First-principles data

When orthorhombic Au1 P3 (Pmmn, #59) is calculated with DFT-HSE06, the calculated Eg is 0.00 eV.
When (H3O)NO3·2H2O (P212121) is calculated with DFT-HSE06, the calculated Eg is 5.73 eV.
We ran DFT-HSE06 on monoclinic Ba2 C1 Ru2 Si2 (C2/m, #12) and found that its calculated Eg is 0.00 eV.
When cubic Ba4 Mn1 O12 Sn3 (Im3̄m, #229) is calculated with DFT-HSE06, the calculated Eg is 2.66 eV.
We ran DFT-r2SCAN on tetragonal Ca2 Ge3 Pt4 Zr1 (P4̄m2, #115) and found that its calculated Eg is 0.00 eV.
We ran DFT-HSE06 on orthorhombic Au1 Np1 Sr1 Te3 (Cmcm, #63) and found that its calculated Eg is 1.00 eV.
We ran DFT-HSE06 on rhombohedral Ac3 S8 Tl3 U1 (R3̄m, #166) and found that its calculated Eg is 2.32 eV.
We ran DFT-HSE06 on trigonal K2 O7 Pb2 Ti2 (P3̄, #147) and found that its calculated Eg is 4.09 eV.